DFT results

Within harmonic transition-state theory on r2SCAN+rVV10//rev-vdW-DF2, the reaction Ru(cymene)(chd)* + O* → Ru(chd)* + cyclo[C(CH(CH3)2)CH(O)CHC(CH3)CHCH]* on Ru(0001) (chd: 1,3-cyclohexadiene, cymene: p-cymene) (remark: the same calculation in rev-vdW-DF2 missed its lab check on barriers; only an estimate, as no saddle converged) is found to have a log10 of the forward rate constant in site⁻¹ s⁻¹ at 200 °C and unit coverages of -5.2, a log10 of the forward rate constant in site⁻¹ s⁻¹ at 300 °C and unit coverages of -2.1, a log10 of the forward rate constant in site⁻¹ s⁻¹ at 400 °C and unit coverages of 0.0 and a common logarithm of the rate constant of the back reaction in s⁻¹ per site, at 300 °C and unit coverages of -12.5.
the surface reaction CH3CH2OH_ads → CH2CH2OH_ads + H_ads on Mo(110) with 5.3 × 10¹⁴ cm⁻² of preadsorbed Br (surface cell area 1.12 nm²) was studied in harmonic transition-state theory on rev-vdW-DF2 (remark: this method missed its lab check on clean surfaces' barriers; the layer rearranges into a higher form than its reference, and a lower one may exist), where its log10 k_fwd (s⁻¹) at 200 °C equals 2.5, its log10 k_fwd (s⁻¹) at 300 °C equals 4.0, its log10 k_fwd (s⁻¹) at 400 °C equals 5.1 and its common logarithm of the rate constant of the back reaction in s⁻¹ per site, at 300 °C and unit coverages equals 4.3.
the ligand dissociation step (cyclo[C(CHCH3)CHCHCHCH])Rh(CHD)(ad) → cyclo[C(CHCH3)CHCHCHCH](ad) + Rh(CHD)(ad) on the (111) facet of Rh (chd: 1,3-cyclohexadiene) was studied in harmonic transition-state theory on optB88-vdW//rev-vdW-DF2 (remark: the same calculation in rev-vdW-DF2 missed its lab check on barriers; the barrier may be far too high, as the path may not begin at the reactant's lowest pose; the saddle is mainly another motion than the bond's breaking), where its log10 k_fwd (s⁻¹) at 200 °C equals 5.5, its log10 k_fwd (s⁻¹) at 300 °C equals 6.8, its log10 k_fwd (s⁻¹) at 400 °C equals 7.7 and its common logarithm of the rate constant of the back reaction in s⁻¹ per site, at 300 °C and unit coverages equals 2.4.